MgHfZnSn (Pmmm) | r2SCAN | Sn-site V_zz: 17.2 ×10²¹ V/m² | EFG asymmetry (Sn): 0.49
Na3Tb3ZrS8 (R-3m) | HSE06 (remark: 4f levels left out) | theoretical band gap: 2.73 eV
Ba2La2MnW2O12 (R-3m) | r2SCAN+U shifted to the HSE06 gap | theoretical absorption onset relative to the band gap: 0.12 eV | lowest photon energy with direct absorption coefficient α_dir ≥ 10 μm⁻¹: 2.78 eV | direct contribution to the absorption coefficient at 589 nm: 0.00 per μm | ideal PCE at 0.5 μm absorber thickness (direct transitions only): 10.0 %
Na2LiVS4 (Pmn2_1) | r2SCAN shifted to the HSE06 gap | refractive index n_a at 589 nm: 2.63 | n (E ∥ b, λ = 589 nm): 2.62 | refractive index at 589 nm for light polarized along c: 2.61